N vacancy plus F close to the interface between Al2SiO5 and the (0001) face of GaN, 1.5 Å into the GaN from interface 1, the Ga face, (0001), of GaN against Al2SiO5 by HSE06 hybrid DFT (remark: one site in one model; a metastable level; this method missed its lab check) -> +2/+1 CTL relative to the GaN VBM 2.75 eV
an N vacancy near the interface of SiO2 on the polar faces of GaN, 3.2 Å into the GaN from interface 2, the N face, (000-1), of GaN against SiO2, at a site bonded to 4 Ga by r2SCAN meta-GGA (remark: one site in one model; one charge is only metastable; the same calculation in HSE06 missed its lab check) -> +1/0 CTL relative to the GaN VBM 2.37 eV
Se-substituted two-Si-backed N dangling bond in the interface region of Si3N4 on polar GaN surfaces, 2.5 Å into the amorphous Si3N4 from interface 2, the N face, (000-1), of GaN against Si3N4 by r2SCAN meta-GGA (remark: one site in one model; the glass itself may hold the carrier; the same calculation in HSE06 missed its lab check) -> +2/+1 CTL relative to the GaN VBM 0.76 eV
Ga vacancy decorated with H near the interface of an Al2O3 overlayer on GaN(0001), 3.4 Å into the GaN from interface 1, the Ga face, (0001), of GaN against Al2O3 by HSE06 hybrid DFT (remark: one site in one model; this method missed its lab check) -> -1/-2 CTL relative to the GaN VBM 1.85 eV
N vacancy with added 2 H near the interface of pseudomorphic Al0.25Ga0.75N on GaN(0001), 1.6 Å into the GaN from interface 1, the Ga face, (0001), of GaN against Al0.25Ga0.75N by HSE06 hybrid DFT (remark: one site in one model; a metastable level; the passivant doesn't stay bonded at the defect; its depth differs with its charge; this method missed its lab check) -> +3/+2 CTL relative to the GaN VBM 2.26 eV
V_Ga near the interface of pseudomorphic Al0.5Ga0.5N on GaN(0001), 1.0 Å into the Al0.5Ga0.5N from interface 2, the N face, (000-1), of GaN against Al0.5Ga0.5N, at a site bonded to 4 N by HSE06 hybrid DFT (remark: one site in one model; a metastable level; the defect moves or rebonds away from this site; this method missed its lab check) -> +3/+2 CTL relative to the GaN VBM 0.94 eV, trap level (+3/+2) below EC of GaN 2.27 eV, +3/+2 CTL relative to the Al0.5Ga0.5N VBM 1.31 eV, trap level (+3/+2) below EC of Al0.5Ga0.5N 2.84 eV
oxygen vacancy near the HfO2/GaN(0001) interface, 3.3 Å into the amorphous HfO2 from interface 1, the Ga face, (0001), of GaN against HfO2, at a site bonded to 4 Hf by HSE06 hybrid DFT (remark: one site in one model; one charge is only metastable; the defect moves or rebonds away from this site; a lower structure may be missing; this method missed its lab check) -> +2/+1 CTL relative to the GaN VBM 5.74 eV, trap level (+2/+1) below EC of GaN -2.53 eV, E(+2/+1) − EV, with EV of amorphous HfO2 6.63 eV, EC − Et (+2/+1, a-HfO2) -1.07 eV